First-principles data

Q: What does rev-vdW-DF2//r2SCAN+rVV10 give for the reaction Ga* + 3 F* + CH3OH(g) → Ga vacancy + GaF2(OCH3)(g) + HF(g) at a top Ga atom (originally bonded to 3 F and 2 O) on fluorinated β-Ga2O3(010) with 11.6 F/nm² (surface area of 1.37 nm² per cell) (remark: r2SCAN+rVV10 missed its lab check on which materials etch; the surface is metastable, as it has a lower form)?
A: The overall energy of reaction per atom etched is 4.16 eV.

Q: What does rev-vdW-DF2//r2SCAN+rVV10 give for the reaction Al* + 3 F* + 2 H2(g) → Al vacancy + AlH2F(g) + 2 HF(g) at a top Al atom (originally bonded to 2 O and 2 F) on amorphous Al2O3 with 7.2 F per nm² (1.11 nm² cell) (remark: r2SCAN+rVV10 missed its lab check on which materials etch; one patch of a glass that a learned potential made; the surface is metastable, as it has a lower form)?
A: The overall energy of reaction per atom etched is 6.05 eV.

Task: estimate the ωB97M-V//r2SCAN+rVV10 result for the etch reaction ZrO2(s) + 4 Hacac(g) → Zr(acac)4(g) + 2 H2O(g) of ZrO2 bulk phase [P21/c] (remark: only r2SCAN+rVV10 has a lab check's verdict).
Answer: overall energy of reaction per atom etched -0.23 eV

Q: What does r2SCAN+rVV10 give for the etch reaction NiCl2(s) + en(g) → NiCl2(en)(g) (en = ethylenediamine) of bulk NiCl2 [R-3m]?
A: The overall energy of reaction per atom etched is 0.23 eV.

Task: estimate the HSE06-D3(BJ)//r2SCAN+rVV10 result for the reaction Al* + 3 F* + 2 HCOOH(g) → AlF(HCOO)2(g) + 2 HF(g) at the added Al atom (originally bonded to 5 F) on α-AlF3(01-12) carrying one AlF3 adspecies (surface area of 1.92 nm² per cell) (remark: r2SCAN+rVV10 missed its lab check on which materials etch).
Answer: overall energy of reaction per atom etched 2.97 eV

Q: What does ωB97M-V//r2SCAN+rVV10 give for the etch reaction GaF3(s) + 2 H(Me2amd)(g) → GaF(Me2amd)2(g) + 2 HF(g) (Me2amd = N,N'-dimethylacetamidinate) of GaF3 bulk phase [R-3c] (remark: only r2SCAN+rVV10 has a lab check's verdict)?
A: The overall energy of reaction per atom etched is 2.30 eV.

Q: What does HSE06-D3(BJ)//r2SCAN+rVV10 give for the reaction Zn* + 2 F* + Hacnac(g) → Zn vacancy + ZnF(acnac)(g) + HF(g) (acnac = 4-iminopent-2-en-2-olate) at a top Zn atom (originally bonded to 4 F and 1 O) on fluorinated wurtzite ZnO(10-10), with 11.9 F per nm² (1.34 nm² cell) (remark: r2SCAN+rVV10 missed its lab check on which materials etch; the surface is metastable, as it has a lower form)?
A: The overall energy of reaction per atom etched is 1.98 eV.

Q: What does rev-vdW-DF2//r2SCAN+rVV10 give for the reaction Hf* + 4 F* + H(Me2amd)(g) → Hf vacancy + HfF3(Me2amd)(g) + HF(g) (Me2amd = N,N'-dimethylacetamidinate) at a top Hf atom (originally bonded to 5 F and 1 O) on a-HfO2 with 6.7 F/nm² (surface area of 1.19 nm² per cell) (remark: r2SCAN+rVV10 missed its lab check on which materials etch; one patch of a glass that a learned potential made; the surface is metastable, as it has a lower form)?
A: The overall energy of reaction per atom etched is 3.65 eV.